Formula, Space group, Method, Directionally averaged hole effective mass (harmonic mean) [m_0]
cesium indium bismuth bromide (Cs2InBiBr6), Fm-3m, BEEF-vdW, 0.139